1. NbP(001) [I41md] deposited on BaTiO3(110) [P4mm]: r²SCAN+rVV10 with HSE06 band edges (remark: this method failed a lab check: a barrier's change between two metals on one substrate) Φ_Bn 0.0376 eV, Φ_Bp 3.25 eV